dissociative electron attachment to gas-phase NbI5 yielding NbI4⁻ + I was studied in CCSD(T)//ωB97X-D3(BJ) (remark: not checked against measurements; a large triples correction), where its reaction threshold energy from thermochemistry at 0 K equals -1.66 eV.
the reaction Ir(EtCp)(cod)* → Ir(cod)* + (EtCp)* on Ir(211) precovered with 5.5 H per nm² (1.82 nm² cell, cod: 1,5-cyclooctadiene) was studied in r²SCAN+rVV10//rev-vdW-DF2 (remark: the same calculation in rev-vdW-DF2 missed its lab check on clean surfaces' barriers; the barrier may be far too high, as the path may not begin at the reactant's lowest pose; the clean surface was searched harder than the layer; DFT didn't follow the whole path; it binds differently on the clean surface), where its ETS(covered) − ETS(clean), both relative to the gas phase equals 3.62 eV.
substitutional defect Ag_Mo in an unsupported 2H-MoSe2 sheet one monolayer thick was studied in rev-vdW-DF2 (remark: such values missed their lab check), where its (+1/0) charge transition level above the VBM equals 0.14 eV, its (+1/0) charge transition level below the CBM equals 1.35 eV, its vacuum-referenced (+1/0) charge transition level equals -5.39 eV, its (0/-1) charge transition level above the VBM equals 1.01 eV, its (0/-1) charge transition level below the CBM equals 0.49 eV and its vacuum-referenced (0/-1) charge transition level equals -4.53 eV.
Within HSE, an In vacancy neighboring N incorporated on the O sublattice in IGZO (space group #10) (Ga and Zn ordered in rows, charge -1, spin 1/2, on the In site with 6 O at a mean 2.19 Å and the O site with 1 Ga and 3 In at a mean 2.15 Å, about C1 symmetry, nucleus: N with 1 O at 1.35 Å, 1 Ga at 2.00 Å and 1 In at 2.23 Å, part of the defect and with the most spin) (remark: this charge is never the stable one) is found to have a smallest-magnitude principal value of the ¹⁴N hyperfine tensor of -1.46 MHz, a ¹⁴N A-tensor eigenvalue of intermediate magnitude of 1.85 MHz, an A(¹⁴N) principal value (largest in magnitude) of 108 MHz and a core contribution to A_iso(¹⁴N) of -36.3 MHz.
Within r²SCAN+rVV10, one H2O molecule in GeSe with an amorphous structure (lowest-energy interstitial site of one cell, centre 2.83 Å from the nearest pristine host atom, shortest contact with the host H···Se 2.36 Å, static configuration) (remark: a learned potential made the glass) is found to have a 7th highest harmonic frequency from the guest-only partial Hessian of 180 cm-1, a 8th highest harmonic frequency from the guest-only partial Hessian of 140 cm-1 and a 9th highest harmonic frequency from the guest-only partial Hessian of 90 cm-1.
Within PBEsol ΔSCF on r²SCAN+rVV10 geometries, a C atom (bonded to 3 H and Ga; C-Ga 2.01 Å; one of 2 alike) of intact adsorbed GaMe3 on bare GaAs(110) surface (0.74 nm⁻² coverage) (remark: its lab check passed, but had no case like this; at best metastable, as a reacted form is lower) is found to have a C 1s BE (vs. E_vac of the adsorbate-free surface, one-point calibration to experiment) of 288.17 eV.
N incorporated on the O sublattice neighboring C incorporated on the O sublattice in corundum (alumina) (charge +1, C1 symmetry, atom: the defect's N, with 1 C and 3 Al as neighbours) was studied in r²SCAN (remark: the ground state's spin is unsure), where its single-atom spring constant k_max along the stiffest direction with all other atoms clamped equals 37.3 eV/Å², its second-largest eigenvalue of the single-atom Hessian (all other atoms frozen) equals 21.2 eV/Å² and its smallest eigenvalue of the on-site force-constant matrix with all other atoms held fixed equals 16.5 eV/Å².
An O atom (bonded to 1 S at 1.50 Å and 1 Zn at 2.04 Å with an angle of 128°; bonded to the added S; 1.5 Å into the amorphous InGa3Zn2O8 from the interface) at an O vacancy with added S (charge +6; 0.3 Å into the amorphous InGa3Zn2O8 from the interface) in a stack of amorphous Al2O3 on an amorphous InGa3Zn2O8 substrate was studied in PBEsol ΔSCF on HSE06 geometries (remark: atoms' shifts narrowly missed their lab check; one small model of the interface; includes a wider rearrangement of the stack; an unsure alignment; atoms move off their sites; the passivant doesn't stay bonded at the defect), where its O 1s core-level shift with respect to the mean binding energy in the interior of a-InGa3Zn2O8 without the defect equals 1.84 eV, its initial-state O 1s CLS vs. the mean line of the defect-free a-InGa3Zn2O8 interior equals 1.35 eV and its screening contribution to the O 1s binding-energy shift with respect to the average inside the a-InGa3Zn2O8 without the defect equals 0.49 eV.
An O atom (bonded to 1 In and 2 Ga at 1.87 to 2.05 Å) in In-Ga-O in the amorphous phase (In:Ga at. ratio 1:2) (quenched sample no. 7, free of defects) was studied in r²SCAN with semicore states (remark: such values missed their lab check; a learned potential made the glass), where its ¹⁷O C_Q equals 4.78 MHz.
Within RPBE + harmonic transition-state theory on rescaled rev-vdW-DF2 geometries and vibrations, outward diffusion of S at the Si/Ti-terminated Ti5Si3(0001) surface (2.1 S atoms/nm², from its most stable site up to 2.15 Å deep to that on the surface) (remark: not checked against measurements) is found to have a log₁₀ rate constant (s⁻¹) at 200 °C of -13.7, a log₁₀ rate constant (s⁻¹) at 300 °C of -9.1 and a log₁₀ rate constant (s⁻¹) at 400 °C of -5.8.
Within harmonic transition-state theory on optB88-vdW//rev-vdW-DF2, BHOC(CH3)(CHC(CH3)(O))(ads) → BOC(CH3)(CHC(CH3)(O))(ads) + H(ads) on Rh(100) (remark: the same calculation in rev-vdW-DF2 missed its lab check on barriers) is found to have a log10 of the reverse reaction rate per site in s⁻¹ at unit coverages and 300 °C of 5.0.
Within r²SCAN+rVV10//rev-vdW-DF2, *SiH3CH3 → *CH3 + *SiH3 on NiSi(111) (Ni/Si-terminated, Si precoverage 2.6 nm⁻²) (A = 1.16 nm²) (remark: not checked against measurements) is found to have a reaction energy E_rxn, non-interacting separate adsorbates of -0.94 eV.
Within RPBE, Mg substituting on the W site at the (211) twin interface in C11b-type WSi2 (solute coverage of one atom per 0.85 nm²) (remark: not checked against measurements) is found to have an E_seg at the most stable segregation site, relative to a substitutional site in bulk WSi2 (negative if bound) of -1.01 eV.
Within ωB97X-D3(BJ), the encounter complex for gas-phase conversion of RhH2Cl and AlH3 into RhH3 and AlH2Cl by ligand exchange (singlet state) is found to have a r(Al–Cl) for the bond made in the reaction of 4.45 Å and an Al-Cl Mayer bond order (bond formed by the reaction) of 0.04.
an extra Ag atom in amorphous Ta2N (relaxed from the largest voids, mean over sites) was studied in r²SCAN (remark: this method missed its lab check; a learned potential made the glass; other atoms move most in some hops; an estimate, as the glass settled further at some sites; single hops understate the barrier to diffusion), where its E_sol at the saddle point of the easiest hop, referenced to bulk Ag equals 3.47 eV.
Within HSE06 on r²SCAN geometries, an O atom (bonded to 4 Zn; 3.43 Å from the defect) at interstitial H (charge -1; as H on metal; nearest metals Zn at 1.7 Å, Zn at 1.7 Å, Zn at 1.7 Å, Zn at 3.3 Å and Zn at 3.4 Å) in In-Zn-O in the amorphous phase (In:Zn at. ratio 1:5) (remark: such values missed their lab check; a learned potential made the glass; usually not the lowest form at this charge) is found to have a ¹⁷O C_Q of -4.62 MHz.
Within harmonic transition-state theory on RPBE//rev-vdW-DF2, the reaction Al(iPr-amd)(CH3)* → Al(iPr-amd)* + CH3* on Al/Cu-terminated η2-CuAl(001) (axes b < c < a) (iPr-amd: N,N'-diisopropylacetamidinate) (remark: the barrier may be far too high, as the path may not begin at the reactant's lowest pose) is found to have a log10 of the forward rate constant in s⁻¹ at 200 °C of 13.0, a log10 of the forward rate constant in s⁻¹ at 300 °C of 13.1, a log10 of the forward rate constant in s⁻¹ at 400 °C of 13.1 and a log10 of the reverse reaction rate per site in s⁻¹ at unit coverages and 300 °C of 11.7.
aqueous-phase Si–N bond cleavage by H2O in the silicon nitride model cluster Si(OH)3-NHSiH3 (associative reaction in pure water with 6 more waters included explicitly) was studied in r²SCAN-D4/SMD//B3LYP-D4 (remark: this method missed its lab check; the change with temperature is unreliable; ωB97M-V's Si-N barriers are far below those from measured etch rates), where its log10 of the per-bond transition state theory rate in s⁻¹ at 80 °C in pure H2O equals 2.5 and its log10 of the per-bond transition state theory rate in s⁻¹ at 160 °C in pure H2O equals 2.7.
gaseous SiH(NMe2)2 (name: bis(dimethylamido)hydridosilicon) was studied in binary-encounter-Bethe (BEB) theory on G0W0 levels//ωB97X-D3(BJ) (remark: not checked against measurements), where its 50 eV total electron ionisation (EI) cross-section equals 20.4 Å², its 70 eV total electron ionisation (EI) cross-section equals 21.3 Å², its 100 eV total electron ionisation (EI) cross-section equals 20.5 Å², its 200 eV total electron ionisation (EI) cross-section equals 16.0 Å², its 500 eV total electron ionisation (EI) cross-section equals 9.25 Å² and its 1000 eV total electron ionisation (EI) cross-section equals 5.57 Å².
Co incorporated on the Si sublattice in disilicon dinitride oxide (space group #36) (charge -1, spin 2, about C1 symmetry, nucleus: Co with 1 O at 1.79 Å and 3 N at 1.88 Å, part of the defect and with the most spin) was studied in DD-PBE0 on HSE06 geometries (remark: transition-metal guests' couplings missed their lab check; the orbital term is left out, and may be large), where its ⁵⁹Co isotropic hyperfine parameter a equals -147 MHz and its ⁵⁹Co anisotropic HFCC T (A∥ = a_iso + 2T) equals 40.5 MHz.
gaseous ZrCl(OMe)3 (name: chlorotrimethoxozirconium) was studied in G0W0@ωB97X-D3(BJ)//ωB97X-D3(BJ) (remark: not checked against measurements), where its binding energy of occupied level 1 counted down from the HOMO, degenerate levels counted once equals 10.5 eV, its binding energy of occupied level 2 counted down from the HOMO, degenerate levels counted once equals 10.6 eV, its binding energy of occupied level 3 counted down from the HOMO, degenerate levels counted once equals 11.0 eV, its binding energy of occupied level 4 counted down from the HOMO, degenerate levels counted once equals 11.2 eV, its binding energy of occupied level 5 counted down from the HOMO, degenerate levels counted once equals 11.7 eV and its binding energy of occupied level 6 counted down from the HOMO, degenerate levels counted once equals 12.1 eV.
Within rev-vdW-DF2//r²SCAN+rVV10, hexafluorobutadiene adsorbed on bare wurtzite ZnO(10-10) (molecular adsorbate, areal density 0.75 nm⁻²) (remark: not checked against measurements; a bond of the surface opens) is found to have an adsorbate binding energy Eb (more negative = stronger binding) of -1.84 eV.
Within PBE0-D3(BJ)/SMD//B3LYP-D4 with 12 explicit outer waters, the aqueous equilibrium [Hf(OH)2(H2O)6]²⁺ + C6H6O2 ⇌ [Hf(C6H4O2)(H2O)6]²⁺ + 2 H2O (ligand, in any protonation state: catecholate) (remark: not checked against measurements, and ωB97M-V/SMD's mean absolute error on binding constants is 2.5 log units) is found to have a log K value for the reaction at 25 °C of 7.0.
A free-standing 1.1 nm thick (100) film of CuAl2 (space group I4/mcm) (11 atomic layers, both faces Al-terminated and cut 1.09 Å above the next Al layer, with 3.5 Cl atoms/nm² adsorbed in an ordered layer on the top face, 300 K, current along [001]) was studied in PBEsol on rescaled r²SCAN geometries (remark: not checked against measurements; partly reconstructed from the ideal cut), where its G_ball/W (ΔEF = -0.2 eV) equals 12.6 G₀/nm, its G_ball/W (ΔEF = -0.1 eV) equals 12.8 G₀/nm, its G_ball/W (ΔEF = +0.1 eV) equals 11.1 G₀/nm and its G_ball/W (ΔEF = +0.2 eV) equals 10.7 G₀/nm.
Within r²SCAN+rVV10, MgCp2 adsorbed on GaN(0001), with OH on three in four of the top Ga atoms and H2O on the rest (molecular adsorbate, areal density 0.95 nm⁻²) (remark: not checked against measurements; partly dissociated, with a bond stretched by over 18%; the gap nearly closes, so it's sensitive to the cell and method; the slab has an unscreened polarization field; the surface is metastable, as it has a lower form; a bond of the surface opens) is found to have an adsorbate binding energy Eb (more negative = stronger binding) of -0.95 eV.
Y on Ge's site in alpha-quartz GeO2 (space group P3121) (charge 0, spin 1/2, about C1 symmetry, nucleus: O with 1 Ge at 1.70 Å and 1 Y at 2.08 Å, 2.87 Å from the atom with the most spin) was studied in PBEsol on HSE06 geometries (remark: a lower, rearranged state exists), where its ¹⁷O hyperfine coupling (Axx + Ayy + Azz)/3 equals -9.72 MHz, its ¹⁷O anisotropic hfi parameter (A∥ − a)/2 equals -23.0 MHz, its eQV_zz/h at the ¹⁷O nucleus equals -4.82 MHz and its Voronoi atomic spin population ρ equals 0.152 electrons.
N on O's site near the interface of Al2O3 on Al0.25Ga0.75N(0001) (2.9 Å into the amorphous Al2O3 from interface 2, the N face, (000-1), of Al0.25Ga0.75N against Al2O3, at a site bonded to 3 Al) was studied in HSE (remark: one site in one model; includes a wider rearrangement of the stack; not converged with the cell's size; its depth differs with its charge; this method missed its lab check), where its effective correlation energy U_eff at charge state +2 equals 1.28 eV.
The band of the bend of OH bonded to Si (mixed with the Si-O stretch of OH bonded to Si; motion of the slab's own bonds; the 4th highest in wavenumber of 6 such; one mode per cell) at the reacting site before the step Si-O-H* + HfCl4 → Si-O-HfCl3* + HCl (earlier: SiCl4 binds at O-H and loses Cl as HCl, then H2O replaces the grafted group's Cl with OH, releasing HCl (three times)) on alpha-cristobalite SiO2 (101) surface carrying 4.9 × 10¹⁴ single silanols/cm² (simulation cell of 1.6 nm²) was studied in r²SCAN+rVV10 (remark: such values missed their lab check in r2SCAN+rVV10), where its harmonic wavenumber equals 999 cm-1.
Within HSE06 on r²SCAN geometries, InGaZnO4:P (R3m, 11.1% substitution on the Zn site, [P] = 1.4×10²¹ cm⁻³) (gallium and zinc occupying different crystal layers, neutral dopant superlattice, r2SCAN cell parameters of the undoped host, site symmetry m (Cs), SOC excluded) (remark: not checked against measurements; the host is distorted throughout the cell; another form is close in energy, and other methods may prefer it) is found to have an electron Fermi energy referenced to the conduction band edge of 1.102 eV.
Interstitial vanadium diffusion in dititanium nitride (space group #136) was studied in r²SCAN (remark: not checked against measurements), where its Em along [001] equals 0.40 eV, its migration barrier in all three dimensions equals 1.45 eV and its formation energy of the highest transition state for V migration, referenced to bulk V equals 5.13 eV.
Within RPBE, diffusion of the interstitial N along the coincidence interface of Al3Sc(111) with O-terminated α-quartz SiO2(0001) (domain-matched at 3:4 surface unit cells, 30° twist, SiO2 carrying strains of 1.7% and 1.7%) (remark: the same calculation in r2SCAN missed its lab check; an idealized interface; a lower structure may exist) is found to have a defect segregation energy with respect to bulk Al3Sc (negative = bound) of -1.69 eV.
Se on P's site at the In core of the 90° Shockley partial in InP (space group F-43m) (Burgers vector 1/6⟨112⟩, line along ⟨110⟩, glide plane (111), core structure: glide set, with the double-period reconstruction, one defect per 16.7 Å of line) was studied in r²SCAN (remark: this method missed its lab check in Si; includes the potential of a charged line, which depends on the cell), where its binding energy to the dislocation in charge state +1 (positive = attractive) equals 0.51 eV.